With DFT-r2SCAN, we obtain for Ba2AgAu2 in C2/m, #12 a V_zz(Ag) of 10.2 ×10²¹ V/m² and a η_Q(Ag) of 0.04.

With r²SCAN+rVV10, we obtain for RbTlCuCl4 in P21/m, #11 a d_NN(Cu–Cl) of 2.20 Å, a d_NN(Tl–Cl) of 3.14 Å and a d_NN(Rb–Cl) of 3.24 Å.

With DFT-r2SCAN, we obtain for FrAm(SeO4)2 in P-1 an energy separation between the spin-up and spin-down valence band maxima of 2.10 eV and an opposite-spin conduction band edge above the CBM of 1.94 eV.

Calculations on Ca8Mg2Cu in C2/m, #12 with DFT-r2SCAN yield a d_NN(Ca–Cu) of 2.88 Å and a d_NN(Ca–Mg) of 3.37 Å.

With r²SCAN+rVV10 shifted to the HSE06 gap, we obtain for TlAgICl in P3m1, #156 a long-wavelength index of refraction of 2.11, an ε_inf of 4.45, a real part of the complex refractive index at 589 nm of 2.21, a static electronic birefringence of 0.095, an optical birefringence at 589 nm of 0.123 and an Abbe value of 14.

With r²SCAN + spin-orbit coupling, we obtain for Cs2KRhF6 in Fm-3m, #225 a valence-band Δ_SO of 0.24 eV, a spin splitting of the valence band of 0.00 meV, a spin-splitting coefficient α_VB of 0.00 eV Å, a CB spin splitting of 0.00 meV and a spin-splitting coefficient α for conduction electrons of 0.00 eV Å.

With r²SCAN+rVV10, we obtain for K2USb2S6 in C2/m a U-site μ_spin magnitude (incl. SOC) of 1.77 μ_B.

With r²SCAN+rVV10, we obtain for Sr2NiCuSb2 in P-6m2, #187 an intensity reflection coefficient at 450 nm of 36 %, an intensity reflection coefficient at 550 nm of 34 %, an intensity reflection coefficient at 633 nm of 34 % and an intensity reflection coefficient at 650 nm of 35 %.

With DFT-r2SCAN, we obtain for Ni9InAl2 in P4/mmm, #123 a size of the Al NMR quadrupolar coupling C_Q of 0.291 MHz and a highest NQR transition frequency for Al of 0.087 MHz.

With r²SCAN+rVV10, we obtain for C6H14Cl2Na2O9S2 in C2/c an E_f of -0.84 eV per atom.

With DFT-r2SCAN, we obtain for KLiO in Cmce, #64 a Bader partial charge averaged over K sites of 0.77 e, a Bader partial charge averaged over Li sites of 0.86 e and a Bader partial charge averaged over O sites of -1.63 e.

Calculations on Fe5IrPt2 in I4/mmm, #139 with DFT-r2SCAN (remark: metallic, and in good metals electrons carry most of the heat) yield a ratio of bulk to shear moduli (K/G) of 3.44, a longitudinal speed of sound of 4.69 km s⁻¹, a sound velocity v_T (shear mode) of 2.15 km s⁻¹, a v_m of 2.42 km s⁻¹, a Debye temperature T_D of 303 K and a minimum lattice thermal conductivity of 0.88 W m⁻¹ K⁻¹.